{"compound": "AlO5SrTa", "space_group": "No. 15", "system": "neutral vacancy on the oxygen sublattice", "method": "r²SCAN", "change of the net moment by a vacancy [μB]": 0.00}
{"compound": "Nd2Ir", "space_group": "Pnma", "system": "neutral Ir vacancy", "method": "r²SCAN", "remark": "4f moments left out", "change of the net moment by a vacancy [μB]": 0.00}
{"compound": "As2BaMoO8", "space_group": "No. 12", "system": "neutral vacancy on the molybdenum sublattice", "method": "r2SCAN+U", "change of the net moment by a vacancy [μB]": 2}
{"compound": "MgS3Y2", "space_group": "No. 164", "system": "neutral vacancy on the sulfur sublattice", "method": "r²SCAN", "change of the net moment by a vacancy [μB]": 0.00}
{"compound": "AlN8Ti7", "space_group": "No. 225", "system": "neutral vacancy on the nitrogen sublattice", "method": "r²SCAN", "change of the net moment by a vacancy [μB]": 0.00}
{"compound": "wolframite-type ScTaO4", "space_group": "P2/c", "system": "neutral O vacancy", "method": "r²SCAN", "change of the net moment by a vacancy [μB]": 0.00}
{"compound": "MnO4SnZn", "space_group": "No. 91", "system": "neutral vacancy on the oxygen sublattice", "method": "r2SCAN+U", "change of the net moment by a vacancy [μB]": 0.00}
{"compound": "Ca3SbN", "space_group": "Pm-3m", "system": "neutral N vacancy", "method": "r²SCAN", "change of the net moment by a vacancy [μB]": 0.00}